DFT results

## clean copper (111) surface, hydridodimethylaluminium adsorbed on a full inhibitor layer of butanethiol (bound by BuSH → C4H9S* + ½ H2; 6.1 per nm²), 1.48 nm² cell, gas at 10 Pa
transition-state theory on optB88-vdW//r²SCAN+rVV10 results
remark: not checked against measurements; with estimated vibrations
log10 of the equilibrium fractional coverage by the intact molecule, ignoring reactions (250 °C): -8.3

## (2×1)-O/W(110) with 1/2 ML of O at 3-fold sites, MoO2Cl2 adsorbed, 1.13 nm² cell, gas at 10 Pa
transition-state theory on rev-vdW-DF2//r²SCAN+rVV10 results
remark: not checked against measurements; a bond of the adsorbed molecule is much longer than in the gas
log10 of the equilibrium fractional coverage by the intact molecule, ignoring reactions (250 °C): 0.0

## clean ruthenium (0001) surface, bis(ethylcyclopentadienyl)ruthenium adsorbed on a full inhibitor layer of 1-octanethiol (bound by OctSH → C8H17S* + ½ H2; 5.7 per nm²), less one molecule per cell,, 1.57 nm² cell, gas at 10 Pa
transition-state theory on optB88-vdW//r²SCAN+rVV10 results
remark: not checked against measurements; the reference layer relaxed to a lower form; with estimated vibrations
log10 of the equilibrium fractional coverage by the intact molecule, ignoring reactions (250 °C): -8.1

## methylated amorphous SiO2 (a model of SiOCH), with 2.8 Si-CH3 and 1.4 OH per nm², tricarbonyl(trimethylenemethane)ruthenium adsorbed on a full inhibitor layer of 1,3-diisopropylimidazol-2-ylidene (bound by IiPr + H* → C9H17N2*; 0.7 per nm²), 1.45 nm² cell, gas at 10 Pa
transition-state theory on optB88-vdW//r²SCAN+rVV10 results
remark: not checked against measurements; one patch of a glass that a learned potential made; the slab may have a lower form; with estimated vibrations
log10 of the equilibrium fractional coverage by the intact molecule, ignoring reactions (250 °C): -7.2